DFT results

| Formula | Symmetry | System | Functional | Remark | Surface energy per unit area [J/m²] |
|---|---|---|---|---|---|
| scandium aluminum germanide (ScAlGe) | No. 63 | (100)-oriented surface, 3.9-Å-thick slab | PBEsol | - | 1.4 |
| Ta3WMo | C2/m | (010) surface, 6.8 Å film | PBEsol | - | 3.0 |
| AlSiP3 | No. 62 | (100)-oriented surface, 11.7-Å-thick slab | PBEsol+D3(BJ) | doubtful: it includes the strain energy of another functional's geometry | 1.3 |
| calcium silver gallium nitride (Ca2AgGaN) | No. 11 | (010)-oriented surface, 7.2-Å-thick slab | HSE06 | doubtful: it includes the strain energy of another functional's geometry | 0.9 |